W adatom on Si-terminated W5Si3-type W5Si3(110), top atoms rearranged into the most stable geometry found in the bulk-terminated surface cell; RPBE (remark: not checked against measurements); ΔE$_{f}$^eff vs. stoichiometric bulk at 300 °C: 1.85 eV
CdS [P6$_{3}$mc, hexagonal], glide on (0001) with slip vector 1/3[1$\bar{1}$00], glide-type plane, not shuffle; LDA on r²SCAN geometries (remark: not checked against measurements); unstable SFE with out-of-plane relaxation only: 708 mJ/m²; generalised stacking fault energy at complete slip, with relaxation restricted to the normal direction: 9.6 mJ/m²